We ran r2SCAN+D3(BJ)-ATM+SOC on TiNb2Al in P42/mmc, #131 and found that its ΔH_f is -0.23 eV per atom.
When Ca2Rh2Mg in Immm is calculated with DFT-PBEsol, the density of states N(E) averaged over approximately E_F ± 0.2 eV is 0.525 states/eV per atom, the shear modulus (VRH average) is 29.61 GPa, the Young's modulus E in the Hill approximation is 77.73 GPa, the Hill-averaged Poisson ratio is 0.313, the longitudinal acoustic velocity (polycrystalline average) is 4.684 km s⁻¹ and the aggregate shear-wave velocity V_S is 2.445 km s⁻¹.
We ran DFT-PBEsol on Cd2YBiO6 in R3 and found that its mean atomic volume is 13.8 Å^3/atom.
We ran r2SCAN+SOC on Ba2Mg2CuAg in Imma, #74 (remark: doubtful: it includes the strain energy of another functional's geometry) and found that its ΔH_f is -0.10 eV per atom.
We ran DFT-r2SCAN on AgZn3InS5 in P1 and found that its ΔH_f is -0.82 eV per atom.
We ran rev-vdW-DF2 on HgSiSbH in P3m1 and found that its softest optical mode frequency at q = 0 (negative if unstable) is 21.98 cm⁻¹.
When TiMoCN in P-3m1, #164 is calculated with PET-MAD-S 1.6 (machine-learned potential) (remark: without LO-TO splitting), the highest Γ-point phonon frequency is 658 cm⁻¹.
We ran N12-SX on MgTlAs in P4/nmm (on the lattice of MgTlSb) and found that its computed minimum direct band gap is 0.216 eV.